- monoclinic HfO2 [P21/c], F on O's site next to Sr on Hf's site: hybrid DFT (HSE06) (remark: the host may rearrange around F_O–Sr_Hf(+2); a lower state of F_O–Sr_Hf(+2) may be missing; the host may rearrange around Sr_Hf(+2)) pairing energy (energy released on pairing) for Fermi level at the host's own trapped hole's level 0.14 eV